DFT results

the reaction Mo((CH3)3CN)(N(CH3)2)* → Mo((CH3)3CN)* + N(CH3)2* on Si-terminated Mo3Si(110) was studied in harmonic transition-state theory on rev-vdW-DF2 (remark: this method missed its lab check on barriers), where its log10(k_f/s⁻¹) at 200 °C equals 2.3, its log10(k_f/s⁻¹) at 300 °C equals 4.1, its log10(k_f/s⁻¹) at 400 °C equals 5.4 and its log₁₀(k_−1/s⁻¹), reverse step, per site with θ = 1 for each reacting adsorbate, T = 300 °C equals 7.1.
CHCHCO(ads) → CCHCO(ads) + H(ads) on the Ru(0001) surface was studied in harmonic transition-state theory on optB88-vdW//rev-vdW-DF2 (remark: the same calculation in rev-vdW-DF2 missed its lab check on barriers), where its log10(k_f/s⁻¹) at 200 °C equals 9.7, its log10(k_f/s⁻¹) at 300 °C equals 10.3, its log10(k_f/s⁻¹) at 400 °C equals 10.8 and its log₁₀(k_−1/s⁻¹), reverse step, per site with θ = 1 for each reacting adsorbate, T = 300 °C equals 8.3.
the reaction Hdmap* → dmap* + H* on Ni-terminated δ-Ni2Si(100) (axes b < a < c) (Hdmap: 1-dimethylamino-2-propanol, dmap: 1-dimethylamino-2-propoxide) was studied in harmonic transition-state theory on RPBE//rev-vdW-DF2, where its log10(k_f/s⁻¹) at 200 °C equals 4.9, its log10(k_f/s⁻¹) at 300 °C equals 6.3, its log10(k_f/s⁻¹) at 400 °C equals 7.2, its log₁₀(k_−1/s⁻¹), reverse step, per site with θ = 1 for each reacting adsorbate, T = 300 °C equals 4.0 and its log10 γ at 300 °C, γ = reaction probability per gas-surface collision equals -9.6.
Within harmonic transition-state theory on rev-vdW-DF2, the reaction Ti(CH3CH(CH2)CH3)(N(CH3)2)2Cl* → Ti(CH3C(CH2)CH3)(N(CH3)2)2Cl* + H* on Al-terminated Al3Ti(110) (remark: this method missed its lab check on barriers; further bonds break past the saddle) is found to have a log10(k_f/s⁻¹) at 200 °C of 2.9, a log10(k_f/s⁻¹) at 300 °C of 4.8, a log10(k_f/s⁻¹) at 400 °C of 6.2 and a log₁₀(k_−1/s⁻¹), reverse step, per site with θ = 1 for each reacting adsorbate, T = 300 °C of 6.8.
the reaction Mo(NH)(OH)Cl* → Mo(OH)Cl* + NH* on Mo/N-terminated β-Mo2N(001) was studied in harmonic transition-state theory on optB88-vdW//rev-vdW-DF2 (remark: the same calculation in rev-vdW-DF2 missed its lab check on barriers; a much lower path may exist), where its log10(k_f/s⁻¹) at 200 °C equals 0.0, its log10(k_f/s⁻¹) at 300 °C equals 2.2, its log10(k_f/s⁻¹) at 400 °C equals 3.7 and its log₁₀(k_−1/s⁻¹), reverse step, per site with θ = 1 for each reacting adsorbate, T = 300 °C equals 2.3.
CC(O)O* → CO2* + C* on Ir(211) was studied in harmonic transition-state theory on RPBE//rev-vdW-DF2, where its log10(k_f/s⁻¹) at 200 °C equals 4.6, its log10(k_f/s⁻¹) at 300 °C equals 6.3, its log10(k_f/s⁻¹) at 400 °C equals 7.5 and its log₁₀(k_−1/s⁻¹), reverse step, per site with θ = 1 for each reacting adsorbate, T = 300 °C equals 2.7.
Within harmonic transition-state theory on rev-vdW-DF2, the decomposition of adsorbed SiH2I2 to adsorbed SiHI2 and adsorbed H on silicon-terminated HfSi(210) (indexed with b < c < a) (remark: this method missed its lab check on barriers; it probably has a faster way to split) is found to have a log10(k_f/s⁻¹) at 200 °C of 11.5, a log10(k_f/s⁻¹) at 300 °C of 11.8, a log10(k_f/s⁻¹) at 400 °C of 12.0 and a log10 γ at 300 °C, γ = reaction probability per gas-surface collision of 0.0.
CHCN(a) → CH(a) + CN(a) on the nickel (111) surface was studied in harmonic transition-state theory on optB88-vdW//rev-vdW-DF2 (remark: the same calculation in rev-vdW-DF2 missed its lab check on barriers), where its log10(k_f/s⁻¹) at 200 °C equals 5.3, its log10(k_f/s⁻¹) at 300 °C equals 6.6, its log10(k_f/s⁻¹) at 400 °C equals 7.6 and its log₁₀(k_−1/s⁻¹), reverse step, per site with θ = 1 for each reacting adsorbate, T = 300 °C equals 4.1.
H atom transfer from adsorbed CH3CH2CH2 to the Si-terminated (112) surface of tetragonal WSi2, leaving CH3CHCH2* was studied in harmonic transition-state theory on optB88-vdW//rev-vdW-DF2 (remark: the same calculation in rev-vdW-DF2 missed its lab check on barriers; the barrier may be too low, as DFT didn't follow the whole path), where its log10(k_f/s⁻¹) at 200 °C equals -3.9, its log10(k_f/s⁻¹) at 300 °C equals -0.9, its log10(k_f/s⁻¹) at 400 °C equals 1.3 and its log₁₀(k_−1/s⁻¹), reverse step, per site with θ = 1 for each reacting adsorbate, T = 300 °C equals 0.9.
the step in which adsorbed WCl5 and adsorbed Si react to give adsorbed WCl4 and adsorbed SiCl on W(110) was studied in harmonic transition-state theory on rev-vdW-DF2 (remark: this method missed its lab check on barriers; a lower minimum lies just before the saddle; only an estimate, as no saddle converged), where its log10 of the forward rate constant in site⁻¹ s⁻¹ at 200 °C and unit coverages equals 4.9, its log10 of the forward rate constant in site⁻¹ s⁻¹ at 300 °C and unit coverages equals 6.3 and its log10 of the forward rate constant in site⁻¹ s⁻¹ at 400 °C and unit coverages equals 7.3.
Within harmonic transition-state theory on optB88-vdW//rev-vdW-DF2, the reaction MoO2Br2* → MoOBr2* + O* on Mo(110) precovered with 10.7 O per nm² (1.12 nm² cell) (remark: the same calculation in rev-vdW-DF2 missed its lab check on clean surfaces' barriers; the layer rearranges into a higher form than its reference, and a lower one may exist; it may split as it lands; the layer has a lower arrangement that the search missed; the saddle has no imaginary mode on a rigid slab; an earlier saddle may be higher; may be too fast, as any rise to the separated fragments isn't counted) is found to have a log10(k_f/s⁻¹) at 200 °C of 5.6, a log10(k_f/s⁻¹) at 300 °C of 6.8 and a log10(k_f/s⁻¹) at 400 °C of 7.7.
Within harmonic transition-state theory on rev-vdW-DF2, the reaction Rh(CO)3* → Rh(CO)2* + CO* on Rh(111) (remark: this method missed its lab check on barriers) is found to have a log10(k_f/s⁻¹) at 200 °C of 10.5, a log10(k_f/s⁻¹) at 300 °C of 11.0, a log10(k_f/s⁻¹) at 400 °C of 11.3 and a log₁₀(k_−1/s⁻¹), reverse step, per site with θ = 1 for each reacting adsorbate, T = 300 °C of 9.2.